First-principles data

[DFT-r2SCAN] Zn-doped antipolar orthorhombic Pbca Hf0.5Zr0.5O2 with 3.12% Zn on the cation sites and 1.56% charge-compensating O vacancies on the O sites, polar-phase (111) in-plane lattice, ε∥ = +2%, this phase in its lowest-energy epitaxial orientation, single quasirandom Zr16Hf15ZnO63 supercell (remark: not checked against measurements): ΔE relative to the polar Pca2_1 film = 5.8 meV per formula unit
[rev-vdW-DF2] amine-functionalized monoclinic HfO2(001) (3.8 bridging NH2 per nm², 3.8 bridging OH per nm²), band of the bend of OH bonded to three Hf (mixed with the twist of NH2 bonded to two Hf; the lower in wavenumber of 2 such; one mode per cell) at the reacting site after the step N-H* + HfCl4 → N-HfCl3* + HCl, cell covering 1.1 square nanometres (remark: such values missed their lab check in r2SCAN+rVV10; the product may have lower forms): ν̃_harm = 685 cm^-1
[DFT-r2SCAN] Nb4N3 (space group I4/mmm), substitutional Pd impurity at the Nb site, energetically preferred site among the inequivalent ones: net Bader charge of palladium = -0.38 e, local magnetic moment on Pd = 0 μB, relaxation volume ΔV_rel = 2.5 Å³, minimum Pd-N distance = 2.45 Å, minimum Pd-Nb distance = 2.64 Å
[rev-vdW-DF2//r2SCAN+rVV10] SiO2(0001) (α-quartz, 9.7 F per nm²) after adsorbing 0.7 HF per nm², simulation cell with a 1.44 nm² cross-section parallel to the surface (remark: a rebuilt layer, which a real surface needn't reach): vacuum-level shift ΔE_vac from the unmodified surface, with the slab-interior potential as reference = -0.05 eV
[DD-r2SCAN] α-aluminum oxide (space group R-3c), O vacancy next to a substitutional Ga impurity at the Al site, total magnetization (μB): 0 for q = +2, 1 for q = +1, metastable minimum for q = +2 (remark: one charge is never the lowest (negative U); such values missed their lab check): emission FWHM at 0 K for electron capture in charge state +2 = 0.69 eV, photoluminescence linewidth at 0 K for recombination of a valence-band hole with the defect in charge state +1 = 0.70 eV
[DFT-HSE06] O vacancy with added F near the amorphous Al2O3/amorphous SiO2 interface, a-Al2O3 side of interface 1, d = 2.6 Å (remark: one site in one model; a nearby site is lower; a lower state of another sort isn't counted; a lower structure may be missing; not checked against measurements): Eb(F) at EF = EV of a-Al2O3 (vs. free F atom, Eb > 0 means bound) = 3.78 eV, binding energy of F relative to a free F atom (positive if bound), Fermi level at midgap of amorphous Al2O3 = 6.50 eV
[r2SCAN+rVV10] amorphous GeSe network, reaction Ge-Ge + CH3OH → Ge-OCH3 + H-Ge of one molecule with one Ge-Ge bond, at one 2.52 Å bond picked for a low transition state and for a low product, with the attacked Ge bonded to 3 Se and 1 Ge, and the leaving Ge to 2 Se and 2 Ge at angles of 96°, 102° and 140° to the bond, at the transition state (remark: a learned potential made the glass; other bonds change too; a higher saddle may lie on the way): imaginary vibrational frequency with the remaining glass atoms frozen = 814 cm^-1, Ge(attacked)–Ge(leaving) distance = 3.99 Å, separation between the Ge under attack and the incoming molecule's O = 1.86 Å, distance between the O of the molecule and the transferred H = 1.30 Å, d(Ge_leaving–H_transferred) = 1.68 Å
[RPBE] diffusion of the interstitial O along the coincidence interface of RuAl(110) with Ta-terminated WC-type TaN(0001), coincidence-site match of 6:10 surface cells, θ = 24.7°, TaN strain 1.6%, -0.5% (remark: the same calculation in r2SCAN missed its lab check; an idealized interface): migration energy barrier in the [001] direction = 1.53 eV, migration energy barrier in the [1-10] direction = 1.68 eV, migration barrier along the easiest direction, referenced to bulk = 0.28 eV, migration barrier in the easiest direction minus the bulk's, plus the segregation energy = -1.45 eV